Simulation summary

## uncovered (110) face of tungsten, surface W atom (bonded to 10 W, and to O and C of the adsorbate; level with the adsorbate-free surface's top heavy atom; one of 2 alike) beside reacted tricarbonyl(2,3-dimethylbutadiene)ruthenium (split into C8H10O2Ru (on W) and CO (on W)), surface coverage 0.88 nm⁻²
r²SCAN on r²SCAN+rVV10 geometries results
remark: other products may be lower
Bader charge of W (ground state): 0.35 e
Bader charge of W (with the core hole, counting its charge): -0.21 e
range of the initial-state W 4f7/2 shifts over the like atoms (highest less lowest): 0.12 eV